Calculations on the reaction GeH3Cl(g) → GeH3* + Cl* (dissociative adsorption) at two bonded surface atoms (bare Si and bare Si) on otherwise hydrogen-covered silicon (110) surface (1.25 nm² simulation cell) with HSE06-D3(BJ)//r²SCAN+rVV10 with a ωB97M-V cluster correction (remark: not checked against measurements) yield a ΔE_ads before reaction (negative if bound) of -0.64 eV and an E(product) − E(separated reactants) of -2.88 eV. With RPBE//r²SCAN+rVV10, we obtain for the reaction O-H* + SiH2I2 → O-SiHI2* + H2 (first ligand exchange) on a-SiO2 slab with a surface OH concentration of 4.1 per nm² (computational cell spanning 1.45 nm^2) (remark: not checked against measurements; one patch of a glass that a learned potential made) a pre-reaction adsorption energy (negative = energetically favorable) of 0.21 eV, a reaction energy with reactants and products at infinite separation of -0.42 eV, an energy of reaction ΔEr at the most favourable site studied (reactants and products both separated) of -0.62 eV, an energy of reaction with all products still adsorbed, relative to the isolated reactants of -0.43 eV and an energy required to desorb the gaseous product of 0.00 eV. Calculations on the reaction GeCl2(g) + Cl* → GeCl3* (insertion in a surface bond) at a surface Ge atom next to Si on Cl-covered Si(001)-2×1 (2.36 nm² cell) with HSE06-D3(BJ)//r²SCAN+rVV10 (remark: not checked against measurements) yield a pre-reaction adsorption energy (negative = energetically favorable) of -0.47 eV and an E(product) − E(separated reactants) of -0.84 eV. Calculations on the etch step H(g) → H (on its neighbour Ge), with the surface's Ge-Ge parted (the first reaction of H• near the Ge-Ge back bond of (*Ge)2GeCl2; once the site has reacted with 1 Cl2) on (2×1) Ge(100) with Cl on every dimer atom, one each (in-plane supercell area: 1.28 nm2) with HSE06-D3(BJ)//r²SCAN+rVV10 (remark: not checked against measurements; includes the strain of a crowded layer) yield an adsorption energy of the reactant in the initial state, negative when bound of -0.02 eV and an energy of the product relative to the separated reactants of -0.97 eV.